Calculated properties

[r²SCAN+rVV10] F-substituted rutile GeO2(110) (initially bare, 1.9 O/nm² replaced, 2 F per O), 1.07 nm^2 surface supercell (remark: from a provisional projection; sensitive to the slab's thickness): mean F-Ge ICOHP for added fluorine bonded to 2 Ge = -4.39 eV, ICOBI-derived mean bond order of F–Ge bonds formed by added F having 2 Ge in the first coordination shell = 0.37